DFT results

## ScSbTe<sub>3</sub> in No. 160
r2SCAN+rVV10 results
static permittivity: 44.0

## tetraindium triselenide in No. 58
DD-RSH-CAM with spin-orbit coupling results
theoretical excess of the least direct gap over the band gap by DD-RSH-CAM: 0.02 eV

## ScTiSn in P4/nmm
r2SCAN+rVV10 results
volume: 21.4 Å³/atom

## Ca2ZnGa3 in Cm
r2SCAN, from the optical spectrum results
plasma energy of the free electrons: 3.80 eV

## ordered Mg<sub>0.5</sub>Zn<sub>0.5</sub>S in No. 33, temperature: 300
r2SCAN+rVV10 results
lattice thermal conductivity along c at 300 K by the Boltzmann equation in r2SCAN: 13.68 W/(m K)

## filled beta-Mn-type Mo<sub>3</sub>Pd<sub>2</sub>N
DFT (r2SCAN) results
energy of formation: -0.24 eV/atom

## FeGaAl intermetallic in No. 107
DFT (r2SCAN) results
largest atomic moment: 1.36 μB
magnetisation: 0.00 T
size of the spin polarisation at Fermi level: 0.00 %
lead of parallel spins over the best other order: -140 meV per magnetic atom

## Al<sub>2</sub>GeTe in No. 122
AMSET without the carriers' screening of phonons (r2SCAN's bands fitted to HSE06's, with spin-orbit coupling) results
share of polar phonons in the pure crystal's scattering of holes at 900 K: 84 %
ratio of the best axis's peak power factor with holes at 900 K by AMSET to the worst axis's at that doping: 1.1
peak power factor with holes at 900 K by AMSET along the best axis: 42.6 μW/(cm K²)
conductivity with 10¹⁹ holes per cm³ at 900 K by AMSET: 48 S/cm
mobility with 10¹⁹ holes per cm³ at 900 K by AMSET: 30 cm²/(V s)

## Fe<sub>4</sub>Ni<sub>5</sub> intermetallic in No. 139
DFT (r2SCAN) results
density: 8.60 g/cm³
energy above competing phases: 17 meV/atom
cohesive energy: 4.75 eV/atom
states at Fermi level: 0.61 per eV per atom

## SrBi2Te4 in R-3m
AMSET without the carriers' screening of phonons (r2SCAN's bands fitted to HSE06's, with spin-orbit coupling) results
mobility of holes at 600 K by AMSET: 27 cm²/(V s)
peak power factor with holes at 600 K by AMSET: 2.3 μW/(cm K²)
Seebeck coefficient with 10¹⁹ holes per cm³ at 600 K by AMSET: 41 μV/K
peak figure of merit with holes at 600 K for an assumed lattice: 0.11
mobility of holes at 600 K by AMSET along the second-best axis: 38 cm²/(V s)
rate at which polar phonons scatter holes in the pure crystal at 600 K: 167.9 per ps

## Ca<sub>5</sub>Au<sub>3</sub> intermetallic in No. 140, (001) facet
r2SCAN+rVV10 results
work function: 3.14 eV

## Ca2InTaO6 in P21/c
hybrid DFT (HSE06) results
lattice thermal conductivity in its best direction at 300 K by the Boltzmann equation in HSE06: 5.02 W/(m K)

## Cu<sub>3</sub>InTe<sub>4</sub> (copper indium telluride) in No. 115
DFT (r2SCAN) results
density: 6.16 g/cm³
energy above competing phases: 35 meV/atom
cohesive energy: 3.09 eV/atom
states at Fermi level: 0.46 per eV per atom

## ordered K<sub>0.5</sub>Na<sub>0.5</sub>NbO<sub>3</sub> in No. 6
HSEsol results
net moment: 0.00 μB/atom

## MgZr<sub>3</sub>N (magnesium zirconium nitride) in No. 221
DFT (r2SCAN) results
density: 5.62 g/cm³
energy above competing phases: 34 meV/atom
cohesive energy: 5.52 eV/atom
states at Fermi level: 0.46 per eV per atom

## NiPdGe (nickel palladium germanide) in No. 129
phonons alone in r2SCAN, at 300 K results
mean free path of electrons at 300 K in r2SCAN: 25.4 nm